{"compound": "substitutional N on an O site with added F near the amorphous SiO₂/amorphous InGaZnO₄ interface", "system": "z = 1.3 Å into amorphous InGaZnO₄, with z = 0 at interface 1", "method": "HSE06", "remark": "one site in one model; a metastable level; the glass itself may hold the carrier; its depth differs with its charge; this method missed its lab check", "(-1/-2) charge transition level above the VBM of amorphous InGaZnO₄ [eV]": 2.46}
{"compound": "Mg-on-Ga substitutional defect near the amorphous Al₂O₃/amorphous InGaZnO₄ heterointerface", "system": "a-InGaZnO₄ side, 0.2 Å from interface 2, site with 5 O nearest neighbors", "method": "r2SCAN", "remark": "one site in one model; a metastable level in HSE06; the glass itself may hold the carrier; involves a charge at which the stack's own anions bond to each other; the same calculation in HSE06 missed its lab check", "(+1/0) charge transition level above the VBM of amorphous InGaZnO₄ [eV]": 0.72}
{"compound": "V_Ga near the a-HfO₂/a-InGaZnO₄ interface", "system": "z = 1.0 Å into amorphous InGaZnO₄, with z = 0 at interface 1", "method": "TASK", "remark": "one site in one model; the defect moves or rebonds away from this site; includes a wider rearrangement of the stack; the same calculation in HSE06 missed its lab check", "(-1/-3) charge transition level above the VBM of amorphous InGaZnO₄ [eV]": 1.41}